DFT results

When Cl incorporated on the S sublattice (next to 3 Ti) in TiMoS2Se2 (space group P3m1, no. 156) (1 in 8) is calculated with HISS, the density of states within about 0.4 eV of the Fermi energy is 0.198 states/eV per atom.

We ran DFT (PBEsol) on vanadium incorporated on the Cr sublattice in Hf-Nb-Cr compound HfNbCr4 (space group F-43m, no. 216) (1 in 16) and found that its density of states within about 0.4 eV of the Fermi energy is 0.719 states/eV per atom.

We ran DFT (PBEsol) on Al incorporated on the Ga sublattice in rhodium gallium germanide (Rh2Ga2Ge) (space group P-3m1, no. 164) (1 in 12) and found that its density of states within about 0.4 eV of the Fermi energy is 0.508 states/eV per atom.

We ran DFT (PBEsol) on P substituting for N (site 4 of 4) in Nb5WC2N4 (space group P3m1) (1 in 16) and found that its density of states within about 0.4 eV of the Fermi energy is 0.303 states/eV per atom.